Within DFT-PBEsol, diffusion of Mg along the coincidence interface between Cu(111) and N-terminated TiN(111) (4:3 coincidence cell, rotation angle 30°, TiN strained by -2.4% and -2.4%) (remark: the same calculation in r2SCAN missed its lab check; an idealized interface) is found to have a migration barrier of the pair of substitutional Mg and a vacancy on Cu sites (along [-101]) of 0.80 eV and a migration barrier of the pair of substitutional Mg and a vacancy on Cu sites (along [1-21]) of 0.80 eV.